DFT results

Ni₂GaP (P2₁/c) | GGA-PBEsol | elastic Debye temperature 423.9 K